Simulation summary

PET-MAD-S 1.6 (machine-learned potential) run on AuPd₃ in #225 (remark: doubtful: the cell and its end members may not have kept one structure) finished: mixing energy relative to Au and Pd in the Im3̄m structure = -29.72 meV/atom